gaseous Ru(MeCp)⁻, triplet, anion of: (methylcyclopentadienyl)ruthenium by r²SCAN-D4//ωB97X-D3(BJ) (remark: the singlet is spin-contaminated, so the true gap is probably about twice this; a ground state's spin is unsure) => electronic energy of the singlet relative to the triplet 0.23 eV
free-standing (211) slab of antipolar orthorhombic (Pbca) HfO$_2$ with 5 cation layers, Miller indices referred to a 10.0 × 5.2 × 5.0 Å cell, clean surface by r²SCAN+rVV10 (remark: not checked against measurements) => surface energy (mean of both faces) 1.64 J/m2, energy relative to the bulk monoclinic (P21/c) phase 481.6 meV per cation, energy of the crystal that it was cut from relative to the bulk monoclinic (P21/c) phase 24.0 meV per cation, magnitude of the difference between its faces' vacuum levels 0.00 eV
Ge substituting for one Si atom at a depth of 2.5 Å in Si-terminated tetragonal MoSi$_2$(112) by rev-vdW-DF2 => height of Ge above the clean surface's top atoms -2.45 Å, displacement of Ge from the lattice site 0.03 Å, distance from Ge to the nearest Si 2.54 Å, distance from Ge to the nearest Mo 2.60 Å, Bader charge of Ge -0.16 e, largest displacement of a host atom 0.08 Å
wurtzite GaN doped with 8.33% La on the cation sites, (0001)-oriented film at +1% biaxial strain, single Ga$_{44}$La$_4$N$_{48}$ special quasirandom structure by PBEsol (remark: not checked against measurements) => lattice constant a 3.285 Å, lattice constant c 5.221 Å
the gas-phase dissociation HOCO → C(OH) + O, parent molecule: hydroxyformyl radical by ωB97M-V//ωB97X-D3(BJ) (remark: not checked against measurements) => bond dissociation energy at 0 K 6.56 eV
electron attachment to an isolated As(CF$_3$)$_2$ molecule with dissociation into neutral As(CF$_3$) and the CF$_3$⁻ anion by r²SCAN-D4//ωB97X-D3(BJ) (remark: not checked against measurements) => thermochemical threshold energy at 0 K 0.87 eV
rock-salt MgO with 6 Be for Mg in 16 formula units, lowest arrangement found, stress-free, space group P1, pseudocubic axes a ≤ b ≤ c, single domain at 0 K and fixed strain by PBEsol (remark: the same calculation in r2SCAN+rVV10 missed its lab check; the rock-salt cell is probably only metastable; the rock-salt cell is far from its ideal form; r2SCAN+rVV10 misses the rise in permittivity seen in real (Be,Mg)O films) => mean static permittivity 11.4, static permittivity along a 8.00, static permittivity along b 7.01, static permittivity along c 19.2
hydroxylated monoclinic ZrO$_2$(001) with 7.5 bridging OH/nm², reaction O-H* + O-HfCl3* → (O)2HfCl2* + HCl (later ligand exchange; following O-H* + HfCl4 → O-HfCl3* + HCl; the grafted Hf is bonded to two O and one OH of the surface), slab model with a 1.07 nm² lateral cell by transition-state theory on rev-vdW-DF2//r²SCAN+rVV10 (remark: r2SCAN+rVV10 missed its lab check on barriers; a lower path may exist; the products lie above the transition state; the saddle may be that of another motion) => log10 of the rate constant of crossing the barrier in s⁻¹ (100 °C) -9.9, log10 of the rate constant of crossing the barrier in s⁻¹ (200 °C) -5.0, log10 of the rate constant of crossing the barrier in s⁻¹ (300 °C) -1.7, log10 of the rate constant of crossing the barrier in s⁻¹ (400 °C) 0.6